Calculated properties

According to PET-OMAD-S (machine-learned potential), the (11-20) surface of VMoN2 (P-6m2) (6.9 Å film) has an E$_{surf}$ of 2.6 J/m².